{"compound": "Pb2SbNbO6", "space_group": "Amm2", "system": "+1.6% biaxial strain in the (001) plane", "method": "DFT-PBEsol", "cell parameter a [angstrom]": 6.126, "lattice parameter b [angstrom]": 4.039, "unit-cell parameter c [angstrom]": 12.88, "volumetric mass density [g/cc]": 7.554, "average nearest-neighbor distance ⟨dNN⟩ [angstrom]": 2.063, "min. Sb–1NN distance [angstrom]": 2.020}
{"compound": "AlBN2", "space_group": "#25", "system": "external pressure of 4.5 GPa", "method": "r2SCAN+D3(BJ)", "cell parameter a [angstrom]": 2.729, "lattice parameter b [angstrom]": 6.224, "unit-cell parameter c [angstrom]": 9.903, "volumetric mass density [g/cc]": 2.598, "average nearest-neighbor distance ⟨dNN⟩ [angstrom]": 1.535, "min. B–1NN distance [angstrom]": 1.409}
{"compound": "PdNiGeSi", "space_group": "#6", "system": "(001) plane strained biaxially by +1.5%", "method": "DFT-PBEsol", "cell parameter a [angstrom]": 5.553, "lattice parameter b [angstrom]": 3.488, "unit-cell parameter c [angstrom]": 5.821, "volumetric mass density [g/cc]": 7.830, "average nearest-neighbor distance ⟨dNN⟩ [angstrom]": 2.375, "min. Ni–1NN distance [angstrom]": 2.377}
{"compound": "AgGaSeTe", "space_group": "#156", "method": "DFT-PBEsol", "cell parameter a [angstrom]": 3.841, "unit-cell parameter c [angstrom]": 6.877, "volumetric mass density [g/cc]": 7.262, "average nearest-neighbor distance ⟨dNN⟩ [angstrom]": 2.754, "min. Ag–1NN distance [angstrom]": 2.808, "d_max from Ag to its first coordination shell [angstrom]": 3.207}
{"compound": "yttrium chromium oxide YCrO3", "space_group": "#167", "measured": "YCrO3 (perovskite, Pnma): density 5.746 g/cm³ (from unit-cell volume)", "method": "DFT-PBE", "cell parameter a [angstrom]": 5.470, "unit-cell parameter c [angstrom]": 12.83, "volumetric mass density [g/cc]": 5.662, "average nearest-neighbor distance ⟨dNN⟩ [angstrom]": 2.024, "min. Y–1NN distance [angstrom]": 2.222, "d_max from Y to its first coordination shell [angstrom]": 2.222}
{"compound": "ordered MoSe0.5S1.5", "system": "nanosheet", "method": "DFT-PBEsol", "cell parameter a [angstrom]": 6.337, "lattice parameter b [angstrom]": 10.98, "average nearest-neighbor distance ⟨dNN⟩ [angstrom]": 2.410, "out-of-plane distance between the outermost atoms [angstrom]": 3.439, "min. Se–1NN distance [angstrom]": 2.516, "d_max from Se to its first coordination shell [angstrom]": 2.518}
{"compound": "indium gallium nitride In2GaN3", "space_group": "#156", "method": "DFT (LDA)", "cell parameter a [angstrom]": 3.386, "unit-cell parameter c [angstrom]": 16.62, "volumetric mass density [g/cc]": 6.870, "average nearest-neighbor distance ⟨dNN⟩ [angstrom]": 2.028, "min. In–1NN distance [angstrom]": 2.101, "d_max from In to its first coordination shell [angstrom]": 2.157}
{"compound": "Sn2SiGeO8", "space_group": "#1", "system": "(010) plane strained biaxially by +1.6%", "method": "DFT-PBEsol", "cell parameter a [angstrom]": 5.310, "lattice parameter b [angstrom]": 5.236, "unit-cell parameter c [angstrom]": 9.293, "volumetric mass density [g/cc]": 3.490, "average nearest-neighbor distance ⟨dNN⟩ [angstrom]": 1.783, "min. Ge–1NN distance [angstrom]": 1.747}